{"compound": "Fe3Ga2", "space_group": "C2/m", "method": "r2SCAN", "magnetic moment per atom [Bohr magnetons per atom]": 1.50}